- Ba2CaRuO6 (I4/m), neutral Ca-on-Ba antisite, 30-atom cell: MS1 (remark: not the ground state) density of states within about 0.4 eV of the Fermi energy 0.302 states/eV per atom, DOS spin polarization near EF 92.50 %, cell spin magnetic moment 6 μB, maximum local spin moment 1.396 μB
- Sb6S3Se2Te4 (Cm): r²SCAN+D3(BJ) conduction-band effective mass 0.16 m_e